First-principles data

Task: estimate the DFT-r2SCAN result for Zr3Ni2Ga6 (#59).
Answer: minimum nickel–gallium bond distance d_min 2.42 Å, shortest Ga–Ga distance 2.57 Å and minimum zirconium–gallium bond distance d_min 2.72 Å

Task: estimate the DFT-r2SCAN result for Sr2NiPd3Ga4 (#115).
Answer: minimum nickel–gallium bond distance d_min 2.47 Å, minimum palladium–gallium bond distance d_min 2.47 Å and minimum strontium–nickel bond distance d_min 3.28 Å

Task: estimate the DFT-r2SCAN result for zinc dichromate (ZnCr2O7) (#4).
Answer: minimum chromium–oxygen bond distance d_min 1.56 Å and minimum zinc–oxygen bond distance d_min 1.92 Å

Q: What does DFT-r2SCAN give for SrCoGa5 (#123)?
A: The minimum cobalt–gallium bond distance d_min is 2.49 Å and the minimum strontium–gallium bond distance d_min is 3.03 Å.

Q: What does r²SCAN+U give for Na3CoO4 (#42)?
A: The minimum cobalt–oxygen bond distance d_min is 1.74 Å and the minimum sodium–oxygen bond distance d_min is 2.23 Å.

Q: What does r²SCAN+rVV10 give for CsMnSbSe3 (#36)?
A: The minimum manganese–selenium bond distance d_min is 2.50 Å, the minimum antimony–selenium bond distance d_min is 2.68 Å and the minimum cesium–selenium bond distance d_min is 3.62 Å.

Task: estimate the r²SCAN+rVV10 result for Mn2HfTe4 (#12).
Answer: minimum manganese–tellurium bond distance d_min 2.77 Å and minimum hafnium–tellurium bond distance d_min 2.85 Å

Task: estimate the r²SCAN+rVV10 result for CsBrCl (#139).
Answer: shortest Br–Br distance 2.45 Å, minimum bromine–chlorine bond distance d_min 2.82 Å and minimum cesium–chlorine bond distance d_min 3.41 Å